| formula | symmetry | case | theory | long-time d-shell moment in the paramagnet (maximum over sites) [μ_B] | maximum equal-time d-shell moment [μ_B] | quasiparticle mass enhancement 1/Z |
|---|---|---|---|---|---|---|
| tetragonal YFeIrSi₂ | I4̄m2, #119 | -1% biaxial strain in the (001) plane | PBEsol+DMFT | 0.258 | 1.690 | 1.244 |